{"formula": "a free-standing (101) film of 8 cation layers cut from polar orthorhombic (Pca21) HfO2", "case": "polar axis c, with 1 × (O replaced by 2 Cl) on each face per 36 Å² cell, faces named by its polarization as cut", "xc": "LDA on r2SCAN+rVV10 geometries", "remark": "not checked against measurements; the film left that phase as it relaxed, and what it became depends on the search", "excess energy normalised to surface area, averaged over both sides, taking the crystal and free HCl and H2O at 0 K as zero [J m-2]": 0.712, "energy with respect to the bulk monoclinic (P21/c) phase and isolated HCl and H2O molecules at 0 K [meV per cation]": 250.7, "reaction energy relative to the bare film per O replaced by 2 Cl, consuming HCl and releasing H2O (negative if favorable) [eV]": -3.394, "vacuum level difference between the polar faces (positive minus negative) [eV]": -0.01}